Calculated properties

We ran HISS on MgAu2Sn (P4/mmm, tetragonal) and found that its calculated band gap is 0.00 eV.